Simulation summary

Formula & Method & Remark & Result & experimental value \\
\hline
Sb₂Te₃ (0001) on Sb₂S₃ (100) & r²SCAN+rVV10 & - & work per unit area to separate the interface into two free surfaces 0.23 J m⁻²; shortest interatomic distance across the interface 3.56 Å; interface dipole (ID) -0.06 eV & - \\
BaB₂O₄ (11-20) on rhombohedral InSe (0001) & r²SCAN+rVV10 & - & work per unit area to separate the interface into two free surfaces 0.28 J m⁻²; shortest interatomic distance across the interface 2.99 Å; interface dipole (ID) -0.36 eV & - \\
KNbO₃/La₀.₅Bi₀.₅Al₀.₂₅Sc₀.₇₅O₃ heterojunction on a (001) SrZr₀.₂₅Hf₀.₇₅O₃ substrate & a dielectric-dependent hybrid + SOC & - & valence-band offset (KNbO₃ minus La₀.₅Bi₀.₅Al₀.₂₅Sc₀.₇₅O₃) -0.264 eV; calculated energy gap of KNbO₃ 2.707 eV; calculated energy gap of La₀.₅Bi₀.₅Al₀.₂₅Sc₀.₇₅O₃ 4.258 eV & - \\
amorphous Sr2Y2O5 on GaN & r²SCAN with hybrid band edges & a learned potential made the glass; this method failed a lab check: barrier for electrons & electron tunneling barrier 1.456 eV & - \\
PdAs2 on 4H-SiC(0001) & r²SCAN with HSE06 band edges & this method failed its lab check & φ_Bn 0.91 eV; φ_Bp 2.23 eV & - \\
Cu(001) on SiC(11−20) (4H structure) & r²SCAN+rVV10 & this method failed its lab check & reversible work per unit area to separate the interface into two free surfaces 2.79 J m⁻²; effective work of adhesion min(W_sep, 2γ_metal) 2.79 J m⁻²; contact angle 68 deg & Cu on SiC: work of adhesion 0.036 J/m² (ceramic, 1408 K, liquid metal, hot-pressed SiC, sessile drop contact angle) \\
ZnGeAs₂ (110) on a CuGaSe₂ (110) substrate & HSE & not checked against measurements & valence-band offset (ZnGeAs₂ minus CuGaSe₂) 0.39 eV; conduction-band offset (ZnGeAs₂ minus CuGaSe₂) 0.06 eV & - \\
Pd₂Ga deposited on AlGaN₂ (0001) & r²SCAN & - & interface energy 1.62 J m⁻² & - \\
Pt in Cu & r²SCAN & - & rate of change of γ_SF with solute content 1.489 mJ/m² per at.%; stacking-fault formation energy per unit area in the pure metal 51.074 mJ/m²; excess volume per solute atom 4.856 Å^3 & - \\
Ba (110) coating on A-type sesquioxide-type La₂O₃ (0001) & r²SCAN+rVV10 & this method failed a lab check: a work of adhesion's change between two substrates & reversible work per unit area to separate the interface into two free surfaces 0.62 J m⁻²; effective work of adhesion min(W_sep, 2γ_metal) 0.62 J m⁻²; contact angle 57 deg & - \\
HfPt3 on SiGe(001) & r²SCAN & - & interface energy 0.84 J m⁻² & - \\
Cd (0001) coating on rutile-type RuO₂ (110) & r²SCAN+rVV10 & this method failed its lab check & reversible work per unit area to separate the interface into two free surfaces 1.47 J m⁻²; contact angle 0 deg & - \\
Pc Ag2ZnSiO4(010) on P-31m CaSb2O6(10-11) & r²SCAN+rVV10 with HSE06 band edges & - & valence-band offset (Ag₂ZnSiO₄ minus CaSb₂O₆) 1.23 eV; conduction-band offset (Ag₂ZnSiO₄ minus CaSb₂O₆) -1.40 eV & - \\
Fm-3m LaP(100) on Fd-3m Lu2Ti2O7(100) & r²SCAN+rVV10 with HSE06 band edges & - & valence-band offset (LaP minus Lu₂Ti₂O₇) 2.69 eV; conduction-band offset (LaP minus Lu₂Ti₂O₇) -1.51 eV & - \\
Sc₂Se₃ (001) on a SnS₂ (0001) substrate & r²SCAN+rVV10 with HSE06 band edges & - & valence-band offset (Sc₂Se₃ minus SnS₂) 1.97 eV; conduction-band offset (Sc₂Se₃ minus SnS₂) 0.94 eV & - \\
AlSb (100) on a ZnTe (100) substrate, fit 2 & r²SCAN+rVV10 with dielectric-dependent hybrid r²SCAN band edges & - & valence-band offset (AlSb minus ZnTe) 0.16 eV & - \\